SF6 on the dehydroxylated, siloxane-bridged α-quartz SiO2(0001) surface, intact molecule, surface coverage 0.70 nm^-2
functional: RPBE-D3//r2SCAN+rVV10
remark: not checked against measurements
adsorption energy (negative if bound): -0.19 eV

Hf(NMe2)4 adsorbed on fluorinated monoclinic HfO2(001), with 7.6 bridging F per nm², intact molecule, surface coverage 0.95 nm^-2
functional: RPA+rSE@PBEsol//r2SCAN+rVV10
remark: not checked against measurements; one of several forms of this termination; the surface is metastable, as it has a lower form
adsorption energy (negative if bound): -3.78 eV

HBr adsorbed on Si(110), with one H on each top Si atom, coverage 0.80 per nm², intact
functional: RPBE-D3//r2SCAN+rVV10
remark: not checked against measurements
adsorption energy (negative if bound): -0.16 eV

Hf(OMe)4 adsorbed on bare W(110), intact molecule, surface coverage 0.88 nm^-2
functional: r2SCAN+rVV10
remark: this method missed its lab check; counts from the monomer, though the vapour can be largely dimers
adsorption energy (negative if bound): -3.75 eV

AlEt3 adsorbed on fluorinated monoclinic ZrO2(-111), with 18.0 F per nm², intact molecule, surface coverage 0.75 nm^-2
functional: ωB97M-V//r2SCAN+rVV10
remark: not checked against measurements; partly dissociated, with a bond stretched by over 18%; counts from the monomer, though the vapour can be largely dimers; the surface is metastable, as it has a lower form; a bond of the surface opens
adsorption energy (negative if bound): -1.36 eV

Ni(PF3)4 adsorbed on bare Cu(111), coverage 1.14 per nm², intact
functional: rev-vdW-DF2
remark: the same calculation in r2SCAN+rVV10 missed its lab check; at best metastable, as a reacted form is lower in r2SCAN+rVV10
adsorption energy (negative if bound): -0.46 eV

ZnEt2 adsorbed on fluorinated α-Al2O3(0001), with 15.3 bridging F per nm², coverage 0.73 per nm², intact
functional: rev-vdW-DF2//r2SCAN+rVV10
remark: not checked against measurements
adsorption energy (negative if bound): -0.34 eV

SiH2I2 precursor or reactant on a fluorinated hexagonal wurtzite ZnO(10-10) surface with 11.9 fluorine atoms per nm², intact molecule, surface coverage 0.75 nm^-2
functional: HSE06-D3//r2SCAN+rVV10
remark: not checked against measurements; the surface is metastable, as it has a lower form; at best metastable, as a reacted form is lower in r2SCAN+rVV10
adsorption energy (negative if bound): -0.78 eV

W(NtBu)2(NMe2)2 adsorbed on a free monolayer of MoS2, intact molecule, surface coverage 0.72 nm^-2
functional: HSE06-D3//r2SCAN+rVV10
remark: not checked against measurements
adsorption energy (negative if bound): -1.22 eV

HNMe2 adsorbed on diamond(100)-(2×1), with one H on each dimer atom, intact molecule, surface coverage 0.99 nm^-2
functional: ωB97M-V//r2SCAN+rVV10
remark: not checked against measurements
adsorption energy (negative if bound): -0.35 eV

SiBr2 adsorbed on Si-terminated TiSi(210) (axes b < c < a)
functional: r2SCAN+rVV10//rev-vdW-DF2
remark: the same calculation in rev-vdW-DF2 missed its lab check
adsorption energy (negative if bound): -2.84 eV
formation energy (against HBr(g), SiH4(g) and H2(g)): -2.78 eV

trifluoroacetylacetone (enol) adsorbed on Si0.5Ge0.5(100)-(2×1), with one H on each dimer atom, coverage 0.82 per nm², intact
functional: RPBE-D3//r2SCAN+rVV10
remark: not checked against measurements; one random arrangement of the alloy; at best metastable, as a reacted form is lower in r2SCAN+rVV10
adsorption energy (negative if bound): -0.29 eV

Rh(acac)3 adsorbed on Rh(111) precovered with 5.7 CO per nm², 1.57 nm² cell, acac: acetylacetonate
functional: RPBE//rev-vdW-DF2
remark: the same calculation in rev-vdW-DF2 missed its lab check on clean surfaces
adsorption energy (negative if bound): 2.77 eV
change in adsorption energy from the clean surface (positive if weaker): 1.22 eV

CH3CH(CH3)NH2* on Al-terminated θ-CuAl2(001)
functional: RPBE//rev-vdW-DF2
remark: the same calculation in rev-vdW-DF2 missed its lab check
adsorption energy (negative if bound): -0.53 eV
formation energy (against CH4(g), NH3(g) and H2(g)): 2.03 eV

HI adsorbate on the Ni/Si-terminated NiSi(111) facet
functional: RPBE//rev-vdW-DF2
remark: the same calculation in rev-vdW-DF2 missed its lab check; some starts fell apart, so it may be short-lived
adsorption energy (negative if bound): 0.06 eV

adsorbed Ru(CO)4 on Ru(0001) with preadsorbed H at 9.8 atoms/nm², lateral cell area: 1.02 nm²
functional: RPBE//rev-vdW-DF2
remark: the same calculation in rev-vdW-DF2 missed its lab check on clean surfaces; it may split as it lands
adsorption energy (negative if bound): -1.69 eV